Calculated properties

compound & symmetry & theory & remark & formation energy [eV per atom] \\
\hline
Co2 Hf1 P2 & I4/mmm, #139 & MACE-MPA-0 (machine-learned potential) & - & -0.8 \\
Ni5CoCu4Bi2 & Cm & LDA & doubtful: it includes the strain energy of another functional's geometry & 0.3 \\
Pb4 Po3 Te1 & Pm3̄m, #221 & PET-MAD-S 1.6 (machine-learned potential) & - & -0.3 \\
Cd2 La3 Sn2 & Immm, #71 & PBEsol & - & -0.6 \\
Ag2 Se2 Sn1 Te1 & Cmc2₁, #36 & PBEsol+D3(BJ) & - & 0.0 \\
Al1 V2 & I4/mmm, #139 & rSCAN & doubtful: it includes the strain energy of another functional's geometry & -0.2 \\
C4 Ta2 W1 Zr1 & C2/m, #12 & HSE06 & - & -0.6 \\
As1 Pd1 Rh1 & P4/nmm, #129 & SCAN+rVV10 & - & -0.5 \\
Ba2 Ni1 Pd1 Sb2 & P6̄m2, #187 & GAM & - & -0.5 \\
ordered Hf₀.₅Zr₁.₅MoSi₂ & Cm, #8 & r2SCAN & - & -0.8 \\
Ga3 Ir5 & Cmmm, #65 & BLYP & doubtful: it includes the strain energy of another functional's geometry & -0.1 \\
Co2 Ta1 Y2 & Immm, #71 & vdW-DF-cx & doubtful: it includes the strain energy of another functional's geometry & -0.2 \\